At the PBEsol level, ZnTe (F-43m) (+2.25% shear strain between [110] and [001]) shows a computed direct gap E$_g$,dir of 1.157 eV. In experiments on unstrained ZnTe (cubic, F-43m), the band gap is 2.26 eV (300 K).